First-principles data

Formula  Case  Functional  Remark  Result
disordered RuO2 layer on Ru(0001), with 3.8 OH per nm² (a model of ruthenium's native oxide), carrying the product of O-H* + MoF6 → O-MoF5* + HF  reaction MoF5* + H2 → MoHF4* + HF, 1.57 nm² supercell  rev-vdW-DF2//r2SCAN+rVV10  not checked against measurements; its electronic state is in doubt; one patch of a glass that a learned potential made; the precursor's own reaction is doubtful; the product isn't quite the equation's  reaction energy from the separated reactants to the adsorbed products 1.09 eV; ΔE_rxn (separated reactants → separated products) 1.13 eV
hydroxylated monoclinic ZrO2(-111), with 4.5 bridging OH per nm², carrying the product of O-H* + Mo(NMe2)4 → O-Mo(NMe2)3* + HNMe2  H2 adsorbed, 1.33 nm² supercell  ωB97M-V//r2SCAN+rVV10  not checked against measurements; a bond of the adsorbed molecule is much longer than in the gas; includes a rearrangement of the surface; the precursor's own reaction is doubtful  molecular adsorption energy (negative if bound) 0.02 eV
amorphous SiO₂ surface bearing 4.1 OH groups per nm²  reaction O-H* + Ir(MeCp)(chd) → O-Ir(chd)* + MeCpH (Ir(MeCp)(chd) = (1,3-cyclohexadiene)(methylcyclopentadienyl)iridium) at a full inhibitor layer of (dimethylamino)trimethylsilane (bound by SiMe3(NMe2) + H* → SiC3H9* + C2H7N; 2.8 per nm²), 1.45 nm² supercell  rev-vdW-DF2//r2SCAN+rVV10  not checked against measurements; from a constrained structure, not a true saddle; one patch of a glass that a learned potential made; the slab has a lower form  transition-state level, with the zero of energy at the separated reactants 3.58 eV; transition-state energy relative to the adsorbed state 4.11 eV; ETS(inhibited) − ETS(uninhibited), each at its best site 2.81 eV
bare C54-TiSi2(001)  reaction [C4H9S]* + Hf(NMe2)4 → NMe2* + [C4H9S]Hf(NMe2)3 (Hf(NMe2)4 = tetrakis(dimethylamido)hafnium) at a full inhibitor layer of butanethiol (bound by BuSH → C4H9S* + H*; 5.1 per nm²), less one molecule per cell,, 1.57 nm² cell, gas at 10 Pa  transition-state theory on optB88-vdW//r2SCAN+rVV10  not checked against measurements; from a constrained structure, not a true saddle; the slab has a lower form; the true top may be higher; with estimated vibrations  log10(r_net / s⁻¹) per site at 150 °C, competing reactions neglected -24.6; log10(r_net / s⁻¹) per site at 250 °C, competing reactions neglected -21.3; log10(r_net / s⁻¹) per site at 350 °C, competing reactions neglected -19.0
clean (110) facet of Mo  reaction [C6H12BO2]* + MoO2Cl2 → Cl* + [C6H12BO2]MoO2Cl* at a full inhibitor layer of pinacolborane (bound by HBpin → BC6H12O2* + ½ H2; 2.6 per nm²), 1.54 nm² slab cell, gas phase at 10 Pa  transition-state theory on r2SCAN+rVV10  not checked against measurements; from a constrained structure, not a true saddle; the adsorbed precursor is ionized, so this holds only at about one per cell; the top may be a constrained point on the way into the layer; with estimated vibrations  Arrhenius activation energy of the surface reaction starting from the adsorbed state at 400 °C 1.11 eV; log10 of the prefactor of the reaction from the adsorbed state in s⁻¹ at 400 °C 12.2; decadic logarithm of the rate coefficient in s⁻¹ for reaction out of the adsorbed state at 400 °C 3.9
clean (0001) facet of Ru  reaction Ru(EtCp)2 → C14H17Ru* + H* (by C-H scission; Ru(EtCp)2 = bis(ethylcyclopentadienyl)ruthenium) at a full inhibitor layer of imidazole (bound by imidazole → C3H3N2* + ½ H2; 4.4 per nm²), less one molecule per cell,, 1.57 nm² slab cell, gas phase at 10 Pa  transition-state theory on rev-vdW-DF2//r2SCAN+rVV10  not checked against measurements; assumes that the H is carried off; with estimated vibrations  log10(r_net / s⁻¹) per site at 150 °C, competing reactions neglected 2.3; log10(r_net / s⁻¹) per site at 250 °C, competing reactions neglected 1.6; log10(r_net / s⁻¹) per site at 350 °C, competing reactions neglected 1.2
clean (111) facet of Cu  H2O adsorbed on a full inhibitor layer of octylphosphonic acid (bound by OctPO3H2 → PC8H18O3* + ½ H2; 5.4 per nm²), 1.48 nm² supercell  RPBE//r2SCAN+rVV10  r2SCAN+rVV10 missed its lab check on layers' densities and losses; includes a rearrangement of the surface  molecular adsorption energy (negative if bound) 0.90 eV
clean (110) facet of W  reaction [C4H9S]* + MoOCl4 → Cl* + [C4H9S]MoOCl3* at a full inhibitor layer of butanethiol (bound by BuSH → C4H9S* + ½ H2; 6.1 per nm²), 1.48 nm² supercell  r2SCAN+rVV10  not checked against measurements; from a constrained structure, not a true saddle; the top may be a constrained point on the way into the layer  transition-state level, with the zero of energy at the separated reactants 1.01 eV
Si0.5Ge0.5(100)-(2×1), with one H on each dimer atom  reaction MoO2Cl2 → MoO2Cl* + Cl* (opening one of the surface's Si-Ge bonds), 1.22 nm² cell, gas at 10 Pa  transition-state theory on r2SCAN+rVV10  this method missed its lab check on sticking probabilities; one random arrangement of the alloy; with estimated vibrations  log10 of the prefactor of the reaction from the adsorbed state in s⁻¹ at 250 °C 12.2; decadic logarithm of the rate coefficient in s⁻¹ for reaction out of the adsorbed state at 250 °C -2.9
hydroxylated rutile SnO₂(110) (4.7 terminal and 4.7 bridging OH per nm²)  MoO2Cl2 adsorbed on a full inhibitor layer of (dimethylamino)trimethylsilane (bound by SiMe3(NMe2) + H* → SiC3H9* + C2H7N; 2.3 per nm²), 1.29 nm² supercell  optB88-vdW//r2SCAN+rVV10  not checked against measurements; sensitive to the slab's thickness  molecular adsorption energy (negative if bound) -0.41 eV
bare TiN(100) slab  H2 adsorbed on a full inhibitor layer of thiophene (bound by thiophene → C4H3S* + ½ H2; 3.9 per nm²), 1.78 nm² supercell  rev-vdW-DF2//r2SCAN+rVV10  r2SCAN+rVV10 missed its lab check on layers' densities and losses  molecular adsorption energy (negative if bound) -0.19 eV
amorphous Ta₂O₅ surface bearing 4.7 OH groups per nm²  reaction O-H* + Ru(PhEt)(Et-chd) → O-Ru(PhEt)(Et-chd·H)* (Ru(PhEt)(Et-chd) = (1-ethyl-1,4-cyclohexadiene)(ethylbenzene)ruthenium), 1.27 nm² slab cell, gas phase at 10 Pa  transition-state theory on optB88-vdW//r2SCAN+rVV10  r2SCAN+rVV10 missed its lab check on sticking probabilities; a lower path may exist; a structure isn't fully relaxed; one patch of a glass that a learned potential made; the path runs on past a lower product; the product can fall back, so it assumes a further step that takes 1 s; the slab has a lower form  log10(r_net / s⁻¹) per site at 150 °C, competing reactions neglected -7.4; log10(r_net / s⁻¹) per site at 250 °C, competing reactions neglected -6.5; log10(r_net / s⁻¹) per site at 350 °C, competing reactions neglected -7.7; log10(r_net / s⁻¹) per site at 450 °C, competing reactions neglected -8.9
native oxide of tungsten, modeled as amorphous WO₃ with 4.1 OH per nm²  reaction Hf(NMe2)4 → HfC8H24N4(H2)* (in which the surface's O-H bond parts, with what it took from the surface in brackets; Hf(NMe2)4 = tetrakis(dimethylamido)hafnium) at a full inhibitor layer of butylphosphonic acid (bound by BuPO3H2 + OH* → PC4H10O3* + H2O; 1.4 per nm²), less one molecule per cell,, 1.46 nm² supercell  HSE06-D3(BJ)//r2SCAN+rVV10  not checked against measurements; one patch of a glass that a learned potential made  reaction energy from the separated reactants to the adsorbed products -4.26 eV
amorphous Si2N2O with 1.7 NH2, 3.4 OH and 3.4 NH per nm²  reaction N-H* + Ru(PhEt)(Et-chd) → N-Ru(PhEt)(Et-chd·H)* (Ru(PhEt)(Et-chd) = (1-ethyl-1,4-cyclohexadiene)(ethylbenzene)ruthenium), 1.18 nm² cell  r2SCAN+rVV10  this method missed its lab check on barriers; a lower path may exist; its edge-sharing tetrahedra may be unusually reactive; one patch of a glass that a learned potential made; the slab has a lower form  transition-state energy relative to the adsorbed state 1.78 eV; transition-state level, with the zero of energy at the separated reactants 0.79 eV
aminated (001) surface of monoclinic HfO₂ with bridging NH₂ and OH densities of 3.8 and 3.8 nm⁻², respectively  reaction [C6H6N]* + MoO2Cl2 → Cl* + [C6H6N]MoO2Cl at a full inhibitor layer of aniline (bound by aniline + NH2* → C6H6N* + NH3; 3.8 per nm²), 1.06 nm² slab cell, gas phase at 10 Pa  transition-state theory on optB88-vdW//r2SCAN+rVV10  not checked against measurements; an unconfirmed saddle; the slab has a lower form; with estimated vibrations  Arrhenius activation energy of the surface reaction starting from the adsorbed state at 400 °C 1.14 eV; decadic logarithm of the rate coefficient in s⁻¹ for reaction out of the adsorbed state at 400 °C 3.3; log10(k_rev/s⁻¹) at 400 °C 6.9; log10 of the fraction of impinging molecules that react at 400 °C -9.4
amorphous Si3N4 with 4.3 NH2 and 4.3 NH per nm², carrying the product of Ru(PhEt)(Et-chd) → Ru(PhEt)* + Et-chd  H2 adsorbed, 1.16 nm² slab cell, gas phase at 10 Pa  transition-state theory on optB88-vdW//r2SCAN+rVV10  not checked against measurements; includes a rearrangement of the surface; one patch of a glass that a learned potential made; the precursor's own reaction is doubtful; the reference surface relaxed to a lower form; the slab has a lower form  log10 of the equilibrium site occupancy (fraction of sites) by the intact molecule at 250 °C, neglecting reactions -8.1
amorphous Al₂O₃ surface bearing 7.2 OH groups per nm²  MoF6 adsorbed on a full inhibitor layer of acetic acid (bound by AcOH + OH* → C2H3O2* + H2O; 5.4 per nm²), 1.11 nm² slab cell, gas phase at 10 Pa  transition-state theory on HSE06-D3(BJ)//r2SCAN+rVV10  not checked against measurements; one patch of a glass that a learned potential made; the inhibitors move aside, over an unknown barrier; the reference layer relaxed to a lower form; the slab has a lower form; with estimated vibrations  log10 of the equilibrium site occupancy (fraction of sites) by the intact molecule at 400 °C, neglecting reactions -11.5
fully H-covered 4H-SiC(0001) with one adatom on each top Si site  reaction Si-H* + HfCp(NMe2)3 → Si-NMe2* + HfH(C5H5)(NMe2)2 (HfCp(NMe2)3 = (cyclopentadienyl)tris(dimethylamido)hafnium), 0.98 nm² supercell  r2SCAN+rVV10  on the hexagonally stacked one of this polytype's two terraces  dTS(Si–N) of the bond formed in the reaction 1.95 Å; dTS(Hf–H) of the bond formed in the reaction 2.43 Å; dTS(Si–H) of the bond cleaved in the reaction 1.95 Å; lower bound on the magnitude of the imaginary vibrational frequency at the transition state 131 cm⁻¹
bare TaN(100) (cubic, distorted)  reaction C4H10O3P* + H2O → BuPO3H2 + OH* at a full inhibitor layer of butylphosphonic acid (bound by BuPO3H2 → PC4H10O3* + ½ H2; 5.2 per nm²), 1.54 nm² slab cell, gas phase at 10 Pa  transition-state theory on r2SCAN+rVV10  this method missed its lab check on layers' densities and losses; other bonds change too; the ideal slab's distortion is peculiar to this cell; the reference surface relaxed to a lower form  log10(k_rev/s⁻¹) at 250 °C 10.9
amorphous MoO₃ surface bearing 4.1 OH groups per square nanometer, a model of the native oxide on Mo metal  reaction Ru(tmm)(CO)3 → Ru(tmm)(CO)2* + CO (Ru(tmm)(CO)3 = tricarbonyl(trimethylenemethane)ruthenium) at a full inhibitor layer of aniline (bound by aniline + OH* → C6H6N* + H2O; 2.7 per nm²), less one molecule per cell,, 1.46 nm² supercell  HSE06-D3(BJ)//r2SCAN+rVV10  not checked against measurements; from a constrained structure, not a true saddle; one patch of a glass that a learned potential made  transition-state level, with the zero of energy at the separated reactants 1.16 eV; transition-state energy relative to the adsorbed state 2.26 eV; ETS(inhibited) − ETS(uninhibited), each at its best site 0.13 eV
model of the native oxide film on cobalt, wurtzite CoO(0001) with bridging OH at a surface density of 5.7 nm⁻²  reaction O-H* + Ru(tmm)(CO)3 → O-Ru(CO)3(tmm·H)* (Ru(tmm)(CO)3 = tricarbonyl(trimethylenemethane)ruthenium) at a full inhibitor layer of (dimethylamino)trimethylsilane (bound by SiMe3(NMe2) + H* → SiC3H9* + C2H7N; 2.8 per nm²), less one molecule per cell,, 1.40 nm² supercell  r2SCAN+rVV10  not checked against measurements  transition-state level, with the zero of energy at the separated reactants 0.53 eV; transition-state energy relative to the adsorbed state 1.36 eV; ETS(inhibited) − ETS(uninhibited), each at its best site 0.33 eV; reaction energy from the separated reactants to the adsorbed products -0.27 eV
amorphous InGaZnO4 with 6.9 OH per nm²  reaction Hf(OtBu)4 → Hf(OtBu)3* + OtBu* (with one of the surface's OH pulled off it and onto the Hf in the product's settled form; Hf(OtBu)4 = tetrakis(tert-butoxo)hafnium), 2.33 nm² cell  r2SCAN+rVV10  this method missed its lab check on barriers; a lower path may exist; one patch of a glass that a learned potential made; the slab has a lower form  transition-state level, with the zero of energy at the separated reactants -1.19 eV
Cu2O(100) with 5.6 bridging OH per nm² (a model of copper's native oxide), carrying the product of Mo(cht)(CO)3 → Mo(cht)(CO)2* + CO  reaction Mo(cht)(CO)2* + H2 → Mo(cht)(CO)2(H2) (which leaves the surface), 1.43 nm² supercell  r2SCAN+rVV10  the reference surface relaxed to a lower form  Bader net atomic charge of the reacting O at the saddle point -1.18 e; Bader net atomic charge of the reacting Mo at the saddle point 1.36 e
Si(100)-(2×1), with one H on each dimer atom, carrying the product of Mo(PhEt)2 → Mo(PhEt)* + PhEt (with further changes of bonds)  H2 adsorbed, 1.18 nm² slab cell, gas phase at 10 Pa  transition-state theory on optB88-vdW//r2SCAN+rVV10  not checked against measurements; the precursor's own reaction is doubtful  log10 of the equilibrium site occupancy (fraction of sites) by the intact molecule at 250 °C, neglecting reactions -8.1
bare Co(0001)  reaction Ru(acac)3 → Ru(acac)2* + acac* (Ru(acac)3 = tris(acetylacetonato)ruthenium), 1.47 nm² cell  r2SCAN+rVV10  not checked against measurements  ΔEr for forming the adsorbed products from the non-interacting reactants, with the surface annealed -3.50 eV
bare W₂N(001) with the tetragonal β-Mo₂N structure  tricarbonyl(trimethylenemethane)ruthenium adsorbed, 1.46 nm² supercell  RPBE//r2SCAN+rVV10  not checked against measurements; its electronic state is in doubt; the adsorbed molecule has a nearly broken bond; the slab has a lower form  molecular adsorption energy (negative if bound) -1.41 eV